PET-OMat-S (machine-learned potential) run on BeAg2SnSe4 in I-4 finished: E_f = -0.38 eV/atom
HSE06 hybrid DFT run on calcium palladium antimonide (Ca₂Pd₆Sb₃) in P6̄2m (remark: doubtful: it includes the strain energy of another functional's geometry) finished: E_f = -0.80 eV/atom
DFT (PBEsol) run on intermetallic V₃Cr₂ in I4/mmm finished: E_f = -0.07 eV/atom
PET-MAD-S 1.6 (machine-learned potential) run on Al3PAsSb in C222 finished: E_f = -0.49 eV/atom
SCAN run on Ba₄GeTeIBr in P2/m (remark: doubtful: it includes the strain energy of another functional's geometry) finished: E_f = -1.66 eV/atom
PET-OMat-S (machine-learned potential) run on L10 TaIr finished: E_f = -0.59 eV/atom
PET-OMat-S+D3(BJ) (machine-learned potential) run on In₂Ga₃PAs₄ in Imm2 finished: E_f = -0.24 eV/atom
DFT (PBEsol) run on intermetallic NbAu₂Ag in P4/mmm finished: E_f = -0.13 eV/atom